We ran HISS on the point defect Re_Hf in monoclinic HfO₂ (P2₁/c) (total spin moment of 1 μB in the +2 charge state and 2 μB in the +1 charge state) (remark: such values missed their lab check) and found that its vertical luminescence energy for conduction-band electron capture, initial defect charge +2 is 3.37 eV and its vertical excitation energy from the defect level to the CBM, initial charge state +1 is 5.50 eV.